## Mg2Cd5Te7 [R3m], +2.25% biaxial strain parallel to (0001), zero out-of-plane strain
DFT-PBEsol results
m_e*: 0.08 m_0

## B5AlN4P2 [R3], +0.5% isotropic strain within the (0001) plane
AM05 results
m_e*: 0.75 m_0

## C7H3ClN2O2 [P-1], external pressure of 1.5 GPa
HSE06+D3(BJ) results
remark: doubtful
m_e*: 5.64 m_0

## LaBiAl2O6 [Imm2]
DFT-PBEsol results
m_e*: 0.35 m_0

## Al6Se5S [P3m1]
GLLB-SC results
m_e*: 0.55 m_0

## CaBeNH [P3m1]
DFT-r2SCAN results
m_e*: 0.62 m_0

## BeZn2Se2Te [P3m1]
PBEsol+SOC results
m_e*: 0.12 m_0

## H4MnO2Cl2 [C2/m], +1.5% uniaxial deformation along [001]
DFT-r2SCAN results
remark: not the ground state; doubtful
m_e*: 2.11 m_0

## Mg4Zn3O7 [R-3m], external pressure of 4 GPa
DFT-PBEsol results
m_e*: 0.32 m_0

## AgAsF4 [Pmn2_1]
DFT-PBEsol results
m_e*: 0.78 m_0

## AlAsSiS [P3m1], +1% isotropic strain within the (0001) plane
r²SCAN+D3(BJ) results
m_e*: 0.53 m_0

## C10H16N2S2 [P-1], external pressure of 1 GPa
vdW-DF2 results
remark: doubtful
m_e*: 1.42 m_0

## Al7As4Sb3 [R3], +1.6% uniaxial deformation along [0001]
DFT-PBEsol results
m_e*: 0.32 m_0

## SrZrN2 [I-42d], external pressure of 1.5 GPa
LAK results
m_e*: 0.61 m_0

## C7H7ClO4 [P-1], external pressure of 2 GPa
OFR2 results
remark: doubtful
m_e*: 6.16 m_0

## AgNCO [R3m], at the lattice parameters of NaNCO
DFT-HSE06 results
m_e*: 0.68 m_0

## bismuth sulfobromide (BiSBr) [Pnma], at the lattice parameters of BiSI
DFT (LDA) results
m_e*: 0.38 m_0

## bismuth tantalate (BiTaO4) [I4_1/amd]
DFT-PBEsol results
m_e*: 0.49 m_0

## NaMnPO5 [P-1], +1.5% shear deformation between [001] and [010]
DFT-PBEsol results
remark: doubtful
m_e*: 2.20 m_0

## Lu3In3Se2S4 [P1]
SOGGA results
remark: doubtful
m_e*: 0.30 m_0

## Be2Zn5S7 [R3m], +2% isotropic strain within the (0001) plane
DFT-r2SCAN results
m_e*: 0.26 m_0

## cubic calcium metasilicate perovskite [Pm-3m], -0.75% isotropic strain within the (001) plane
AM05 results
m_e*: 0.39 m_0

## Sc2SSeTe [Pm]
DFT (LDA) results
remark: doubtful: the gap is so narrow that the bands may be inverted
m_e*: 0.40 m_0

## Gd2CN2O2 [P-3m1], +1.5% biaxial strain parallel to (0001), zero out-of-plane strain
MS1 results
remark: doubtful
m_e*: 4.79 m_0